DFT (LDA) predicts that Tl2ICl in Amm2, no. 38 (biaxially strained by +1% in the (001) plane) (remark: without LO-TO splitting) has an ω_max(Γ) of 119 1/cm.
r²SCAN+D3(BJ) gives SnTi2SSe5 in P3m1, no. 156 (lattice fixed to that of Hf2SnSSe5) (remark: without LO-TO splitting) an ω_max(Γ) of 297 1/cm.
DFT-PBEsol gives Ba3As2P4N8O6 in P-1, no. 2 (-2.4% strain applied along the [001] axis) (remark: without LO-TO splitting) an ω_max(Γ) of 1150 1/cm.
DFT-PBEsol predicts that CuSbTe in Pnma (remark: without LO-TO splitting) has an ω_max(Γ) of 201 1/cm.